α-cristobalite SiO<sub>2</sub>(101) surface with 4.9 single silanol groups/nm², reaction O-Zr(NEtMe)3* + H2 → O-ZrH(NEtMe)2* + HNEtMe (co-reactant's ligand exchange; following O-H* + Zr(NEtMe)4 → O-Zr(NEtMe)3* + HNEtMe; the grafted Zr is bonded to one O and one OH of the surface), 1.63 nm² cell by RPBE//r²SCAN+rVV10 (remark: not checked against measurements) -> E(pre-reaction complex) − E(surface) − E(gas-phase reactant) 0.02 eV, reaction energy from separated reactants to separated products 0.23 eV, net energy change from isolated reactants to isolated products at the most favorable site examined 0.04 eV, reaction energy from isolated reactants to adsorbed products (before desorption) 0.08 eV, desorption energy of the gas-phase product 0.15 eV